interstitial Ga in amorphous LaAlO3, EF at midgap by DD-PBE0 on r2SCAN geometries (remark: not checked against measurements; a learned potential made the glass) -> most stable charge state 3 e
nitrided 4H-SiC/SiO2 stack with (0001) and (000-1) interfaces, interstitial H (charge -1; 0.5 Å into the amorphous SiO2 from the interface at the C face (000-1) of 4H-SiC; nearest its centre are H at 0.0 Å, O at 1.0 Å and C at 1.6 Å) in a stack by PBEsol on HSE06 geometries (remark: atoms' shifts narrowly missed their lab check; one small model of the interface; its carriers may lie in a trap of the stack's own; the H stays a proton, with its electrons on the stack's own atoms) -> initial-state N 1s binding-energy shift caused by the defect (one atom 2.8 Å from the defect's centre) -0.59 eV, initial-state N 1s binding-energy shift caused by the defect (one atom 3.0 Å from the defect's centre) -0.50 eV, initial-state O 1s binding-energy shift caused by the defect (one atom 3.0 Å from the defect's centre) -0.37 eV, initial-state Si 2p binding-energy shift caused by the defect (one atom 3.0 Å from the defect's centre) -0.78 eV, initial-state O 1s binding-energy shift caused by the defect (one atom 3.1 Å from the defect's centre) -0.72 eV, initial-state O 1s binding-energy shift caused by the defect (one atom 3.3 Å from the defect's centre) -0.68 eV
the aqueous cleavage of the In-P bond of In(OH)2(H2O)-PH2 (a cluster model of InP) by HBr, 3 further explicit waters, etchant at 1 mol/L, its parts already together, a path on which the metal first binds the new group by DLPNO-CCSD(T)/CBS//B3LYP-D4 plus ωB97M-V/SMD solvation (remark: this method missed its lab check; includes the metal's uptake of water; the metal may hold too few waters) -> Gibbs energy of the first intermediate relative to the separated reactants (with the bond whole and a new group other than water on the metal, 25 °C) -72.4 kJ/mol, Gibbs energy of the second transition state relative to the separated reactants (3 H transfers, 25 °C) 21.3 kJ/mol, Gibbs energy of the second intermediate relative to the separated reactants (with the bond whole and a new group other than water on the metal, 25 °C) -37.8 kJ/mol
amorphous In-Ga-Zn-O (In:Ga:Zn = 10:1:1), In atom (bonded to 6 O; 3.97 Å from the defect) at an O vacancy with one H 3.3 Å away (charge -1; as H on metal; the missing O was bonded to 2 Ga and 1 Zn; the metals nearest to the vacant site are Ga at 1.6 Å, In at 2.0 Å, Ga at 2.2 Å, Zn at 3.3 Å and In at 3.7 Å) by r2SCAN (remark: such values missed their lab check, which had only other elements; a learned potential made the glass; it may ionize in a larger cell; metals trap two of the electrons, and in HSE06 such forms are almost never as stable as charge +1; includes a lasting rearrangement of the glass) -> quadrupole coupling C_Q of ¹¹⁵In 57 MHz, field-gradient asymmetry η 0.74
amorphous InGaZnO4 of low density (5.24 g/cm³), O atom (bonded to 1 In, 2 Ga and 1 Zn; to 2 Ga and 1 Zn without the defect; 3.17 Å from the defect) at an O vacancy holding one H (charge -1; as H on metal; the missing O was bonded to 2 In and 1 Zn; nearest metals In at 1.5 Å, In at 1.8 Å, Zn at 2.1 Å, Ga at 3.3 Å and Zn at 3.5 Å) by HSE06 on r2SCAN geometries (remark: such values missed their lab check; a learned potential made the glass; it may ionize in a larger cell; metals trap two of the electrons, and in HSE06 such forms are almost never as stable as charge +1) -> quadrupole coupling C_Q of ¹⁷O 3.85 MHz
amorphous In-Ga-Zn-O (In:Ga:Zn = 1:3:2), Ga atom (bonded to 4 O; 3.68 Å from the defect) at an O vacancy with one H 2.5 Å away (charge -1; as H on metal; the missing O was bonded to 2 In, 1 Ga and 1 Zn; the metals nearest to the vacant site are In at 1.8 Å, In at 1.9 Å, Ga at 2.3 Å, Zn at 2.5 Å and Zn at 3.7 Å) by r2SCAN (remark: such values missed their lab check; a learned potential made the glass; metals trap two of the electrons, and in HSE06 such forms are almost never as stable as charge +1) -> quadrupole coupling C_Q of ⁷¹Ga 17.2 MHz, field-gradient asymmetry η 0.55
Ir [Fm-3m], S interstitial at the (1/2)⟨110⟩ dislocation of 60° character, 1/2⟨110⟩(111) slip system, dislocation line along ⟨110⟩, one defect every 8.1 Å along the dislocation by PBEsol -> distance of its best site from the core's centre 3.2 Å
SiC [F-43m], V dopant on the Si sublattice at the C-core Lomer dislocation (pure edge), Burgers vector 1/2⟨110⟩, line along ⟨110⟩, glide plane (001), core structure: 5/7 ring, one defect per 12.3 Å of line by HSE06 on r2SCAN geometries (remark: the same calculation in r2SCAN missed its lab check in Si; may be much too strong, as the cell's other dislocations add to the shear; the crystal between the cell's cores is strongly sheared) -> binding energy to the dislocation (positive if they attract, Fermi level 0.34 eV above the valence band) 0.49 eV, binding energy to the dislocation (positive if they attract, Fermi level 2.18 eV above the valence band) 1.82 eV
bare TiN(100), Cl atom (bonded to Mo) of intact adsorbed MoOCl4, coverage 0.86 per nm² by PBEsol ΔSCF on r2SCAN+rVV10 geometries (remark: its lab check passed, but had no case like this; partly dissociated, with a bond stretched by over 18%; may be in another magnetic state; a charge-transfer final state, so the main line may lie higher) -> core-level Cl 2p3/2 binding energy (from the Fermi level, calibrated to one measured line) 197.37 eV
reaction Si2H6* → SiH3SiH2* + H* on Ru/Si-terminated CsCl-type RuSi(110) with 2.1 trimethylenemethane (tmm) per nm² preadsorbed, 0.97 nm² cell, tmm: trimethylenemethane by harmonic transition-state theory on rev-vdW-DF2 (remark: this method missed its lab check on clean surfaces' barriers) -> log10 of the reaction probability per collision from the gas (300 °C, if the layer doesn't block it) 0.0
hydroxylated monoclinic ZrO2(001), with 7.5 bridging OH per nm², Zr atom (in C6H18N3Zr; bonded to 3 N, and to 3 O of the surface) of the adsorbed product of the step O-H* + Zr(NMe2)4 → O-Zr(NMe2)3* + HNMe2, coverage 0.93 per nm² by r2SCAN ΔSCF on r2SCAN+rVV10 geometries (remark: not checked against measurements; the product may have lower forms; less sure for a transition metal in a compound) -> core-level Zr 3d5/2 binding-energy shift (relative to Zr bonded to 4 N in gaseous Zr(NMe2)4) 0.42 eV, initial-state part of the Zr 3d5/2 shift (relative to Zr bonded to 4 N in gaseous Zr(NMe2)4) 1.27 eV, final-state (screening) part of the Zr 3d5/2 shift (relative to Zr bonded to 4 N in gaseous Zr(NMe2)4) -0.85 eV
amorphous In-Zn oxide (In:Zn = 2:1), Zn atom (bonded to 4 O; 2.35 Å from the defect) at an O vacancy (charge 0; the missing O was bonded to 1 In and 3 Zn; nearest metals Zn at 1.9 Å, In at 2.2 Å, Zn at 2.3 Å, Zn at 2.3 Å and In at 3.3 Å) by HSE06 on r2SCAN geometries (remark: such values missed their lab check; a learned potential made the glass; includes a lasting rearrangement of the glass) -> quadrupole coupling C_Q of ⁶⁷Zn 23.7 MHz
fluorinated monoclinic HfO2(-111), with 18.3 F per nm², one impact of a neutral 50 eV Xe atom, incident along the normal, on a line that passes 1.14 Å from F 1.0 Å above the top and 1.30 Å from Hf 0.5 Å below the top, slab at 0 K by r2SCAN molecular dynamics (remark: one trajectory, not a mean) -> kinetic energy of the atoms that stay (at the run's end, after 472 fs) 11.60 eV, gain in potential energy (at the run's end, after 472 fs) 17.36 eV, energy carried off by the damping that stands for the surrounding solid (at the run's end, after 472 fs) 18.85 eV
CoAl [Pm-3m], C atoms randomly occupying interstitial sites, concentration of 11.8 per 100 lattice sites, magnetic moments initialized parallel by PBEsol (remark: a cell changed shape, which a film might not allow; not fully relaxed) -> root-mean-square displacement of the atoms from their lattice sites 0.21 Å, largest principal strain against the perfect crystal at equal volume (in any cell, uncertain by up to 2 points) 3.9 %, mean number of Al neighbors of an interstitial 3.6, mean number of Co neighbors of an interstitial 2.2
perovskite SrZrO3 with 2 K for Sr and 1 O vacancy in 8 formula units, lowest arrangement found, stress-free, space group Pm, pseudocubic axes a ≤ b ≤ c, single domain at 0 K and fixed strain by r2SCAN+rVV10 with PBEsol's Born charges and ε∞ (remark: this method missed its lab check; the cell is polar, so this may be a frozen ferroelectric's response) -> lowest principal static permittivity 29.9, middle principal static permittivity 31.6, highest principal static permittivity 35.4
first transition state in the aqueous cleavage of the B-N bond of B(NH2)2-NHB(NH2)2 (a cluster model of boron nitride) by HF, 3 further explicit waters, etchant at 1 mol/L, associative path; at this point: B-F forms by B3LYP-D4/C-PCM -> B-N distance (bond to the leaving group) 1.440 Å, magnitude of the imaginary frequency 218 cm-1, B-F distance (forming bond) 2.030 Å, angle between the forming bond and the bond to the leaving group 102 degrees
gaseous B(NH2)(NHtBu)2, name: aminobis(tert-butylamino)borane by binary-encounter-Bethe (BEB) theory on G0W0 levels//ωB97X-D3(BJ) (remark: this method missed its lab check) -> peak total electron-impact ionization cross section 33.7 Å²
otherwise clean InAs(110), reaction Cl* + H* → HCl(g) (recombinative desorption) at two bonded surface atoms (In-Cl and As-H), 1.57 nm² cell by RPBE//r2SCAN+rVV10 (remark: not checked against measurements) -> reaction energy (to the separated products) 0.68 eV, reaction energy (to the adsorbed products, before desorption) 0.74 eV, desorption energy of the gaseous product -0.06 eV
the reaction Mo(C6H6)(CO)3* → Mo(C6H6)(CO)2* + CO* on Mo(110) precovered with 9.1 CO per nm², 1.75 nm² cell by harmonic transition-state theory on optB88-vdW//rev-vdW-DF2 (remark: the same calculation in rev-vdW-DF2 missed its lab check on clean surfaces' barriers; the barrier may be too high, as the path starts above the reactants' lowest state; any barrier to entering the layer is left out; may be too fast, as any rise to the separated fragments isn't counted) -> log10 of the reaction probability per collision from the gas (300 °C, if the layer doesn't block it) 0.0
a-InGaO (In:Ga = 1:1), Ga atom (bonded to 4 O; 3.61 Å from the defect) at an O vacancy with one H 3.4 Å away (charge -1; as H on metal; the missing O was bonded to 3 In and 1 Ga; the metals nearest to the vacant site are In at 1.5 Å, In at 2.0 Å, Ga at 2.2 Å, In at 3.3 Å and Ga at 3.6 Å) by r2SCAN (remark: such values missed their lab check; a learned potential made the glass; metals trap two of the electrons, and in HSE06 such forms are almost never as stable as charge +1; the sign means little, as η is near 1) -> quadrupole coupling C_Q of ⁷¹Ga 14.1 MHz, field-gradient asymmetry η 0.92
Ge(111), with one H on each top Ge atom, reaction Ge-H* + WF6 → Ge-WF5* + HF (ligand exchange on a hydrogen-ended surface), in-plane supercell area 1.25 nm² by transition-state theory on rev-vdW-DF2//r2SCAN+rVV10 (remark: not checked against measurements) -> log10 of the rate constant of crossing the barrier in s⁻¹ (from the adsorbed state, 300 °C) -2.7, log10 of the rate constant of crossing the barrier in s⁻¹ (from the adsorbed state, 400 °C) -0.6
FeCl2(10-14), reaction Fe(hfac)* + Cl* + Hhfac(g) → Fe(hfac)2* + HCl(g) at a top Fe atom (originally bonded to 5 Cl), 1.50 nm² cell by r2SCAN+rVV10 (remark: not checked against measurements) -> reaction energy of the ligand's uptake 0.04 eV
near-interfacial arsenic vacancy in the Al2O3/In0.5Ga0.5As(110) system, IF 2, lower (110) In0.5Ga0.5As face against Al2O3, depth 9.1 Å in In0.5Ga0.5As, NN: 2 Ga, 2 In by HSE06 (remark: one site in one model; one charge is only metastable; the defect moves or rebonds away from this site; this method missed its lab check) -> transition level above valence band of amorphous Al2O3 (-2/-3) 4.39 eV, transition level below conduction band of amorphous Al2O3 (-2/-3) 1.04 eV
alpha-Al2O3, Ir at an interstitial site, charge +2, spin 1/2, about Ci symmetry, nucleus: Al with 6 O at 1.81 to 1.99 Å, 3.75 Å from the atom with the most spin, mean of 2 alike by PBEsol on HSE06 geometries -> quadrupole coupling eQVzz/h of ²⁷Al -4.75 MHz, net spin on the atom (in its Voronoi cell) 0.005 electrons
Al3Ti [I4/mmm], substrate-free layer, 2.97 nm thick, parallel to the (112) plane, Al3Ti-type (D0₂₂), slab of 13 atomic layers by RPBE on rescaled r2SCAN geometries (remark: functionals differ widely on its moments) -> largest atomic magnetic moment 0.00 μB
reaction ScCp3* → ScCp2* + (Cp)* on Al/Sc-terminated Al3Sc(111) precovered with 2.5 CH3CH(CH2)CH3 per nm², slab cell with a surface area of 2.03 nm² by optB88-vdW//rev-vdW-DF2 (remark: the same calculation in rev-vdW-DF2 missed its lab check on clean surfaces' barriers; the barrier may be too high, as the path starts above the reactants' lowest state; only an estimate, as no saddle converged) -> activation barrier from the adsorbed reactant 0.66 eV
reaction SiH3CH3* → CH3* + SiH3* on Si-terminated CoSi2(111) precovered with 2.7 Me-amd per nm², 1.49 nm² cell, Me-amd: N,N'-dimethylacetamidinate by harmonic transition-state theory on rev-vdW-DF2 (remark: this method missed its lab check on clean surfaces' barriers; the layer rearranges into a lower form than its reference; the layer has a lower arrangement that the search missed; counts from the reactant's rearranged layer; the top may be too high, as its layer is in a higher form than the reactant's; the barrier may be too low, as DFT didn't follow the whole path) -> log10 of the forward rate constant in s⁻¹ (200 °C) -8.7, log10 of the forward rate constant in s⁻¹ (300 °C) -4.9, log10 of the forward rate constant in s⁻¹ (400 °C) -2.2
H loss from adsorbed CH3CH(CH3)OH to give CH3CH(CH2)OH* and H* on Ru(0001) after preadsorption of 1.9 C5H5 per nm², slab cell with a surface area of 1.59 nm² by harmonic transition-state theory on r2SCAN+rVV10//rev-vdW-DF2 (remark: the same calculation in rev-vdW-DF2 missed its lab check on clean surfaces' barriers; any barrier to entering the layer is left out; may be too fast, as any rise to the separated fragments isn't counted) -> log10 of the reaction probability per collision from the gas (300 °C, if the layer doesn't block it) -1.9
short-circuited VN(111)/wz-Al0.67Sc0.33N(0001)/VN(111) heterostructure with each electrode terminated by its V plane, 8-cation-plane alloy slab with ordered zigzag chains of the minor cation, VN in the NaCl structure epitaxially strained to the slab, atomically abrupt contacts, no domain walls by PBEsol in Quantum ESPRESSO on r2SCAN+rVV10 geometries (remark: the same calculation in HSE06 missed its lab check; an electrode reconstructed) -> electron barrier (interface that the polarization points away from) 0.59 eV, electron barrier (interface that the polarization points toward) 1.29 eV, hole barrier (interface that the polarization points away from) 2.26 eV, hole barrier (interface that the polarization points toward) 1.56 eV
Al/F co-substituted polar orthorhombic Hf0.5Zr0.5O2, Al at 6.25% of the cation sublattice and F at 3.12% of the anion sublattice, stress-free, Hf15Zr15Al2O62F2 SQS supercell, one configuration by r2SCAN+rVV10 -> effective coordination number of Al 5.9, mean bond length of Al 1.946 Å, effective coordination number of Hf 6.6, mean bond length of Hf 2.122 Å, effective coordination number of Zr 6.6, mean bond length of Zr 2.138 Å
the reaction Al(N(CH3)2)2(EtCp)* → Al(N(CH3)2)2* + (EtCp)* on Al-terminated NiAl(100) by optB88-vdW//rev-vdW-DF2 (remark: the same calculation in rev-vdW-DF2 missed its lab check; an adsorbate's ring lies on the surface, and has nearly left its metal; the barrier may be far too high, as the path may not begin at the reactant's lowest pose; an earlier saddle may be higher; no saddle was found on the path) -> energy of the proposed path's top above the adsorbed reactant 0.56 eV
clean Si(001)-(2×1), reaction B2H6(g) → BH3* + BH3* (dissociative adsorption; the two halves go to opposite ends of two neighbouring dimers) at whichever two nearby dimer atoms give the lowest path (bare Si and bare Si), in-plane supercell area 2.36 nm² by transition-state theory on r2SCAN+rVV10 (remark: this method missed its lab check on barriers) -> log10 of the rate of crossing the barrier in s⁻¹ (from the gas at 1 Torr, per free site, 400 °C) 4.7, log10 of the rate of crossing the barrier in s⁻¹ (from the gas at 1 Torr, per free site, 600 °C) 4.2, log10 of the rate of crossing the barrier in s⁻¹ (from the gas at 1 Torr, per free site, 800 °C) 3.9, log10 of the rate of crossing the barrier in s⁻¹ (from the gas at 1 Torr, per free site, 1000 °C) 3.7